According to r²SCAN + T-matrix and Boltzmann transport, a Sn-on-C substitution (SnC) in 4H-silicon carbide (4H phase, 1×10²⁰ cm⁻³ neutral defects on C h sites) (remark: this method missed its lab check) has an in-plane (⊥ c) lattice thermal conductivity at 300 K of 150 W m⁻¹ K⁻¹ and a c-axis lattice thermal conductivity κL at 300 K of 135 W m⁻¹ K⁻¹.